DFT results

PBE, Reuss's bound, as under hydrostatic pressure gives strontianite (strontium carbonate) (space group Pnma) a bulk modulus of 54 GPa. When SrCO3 (Pnma) is measured, the bulk modulus is 59 GPa (strontianite (aragonite type), single crystal, 298 K, adiabatic, aggregate from single-crystal stiffnesses, Brillouin spectroscopy).
r2SCAN gives γ-trigermanium tetranitride a bulk modulus of 247 GPa. Experiment gives it a bulk modulus of 295 GPa (γ, spinel, equation of state).
PBE0 predicts that Ta4AlC3 MAX phase has a bulk modulus of 260 GPa. As measured, Ta4AlC3 (P63/mmc) has a bulk modulus of 261 GPa (high-pressure X-ray diffraction).
PBEsol predicts that coulsonite (FeV2O4) has a bulk modulus of 192 GPa.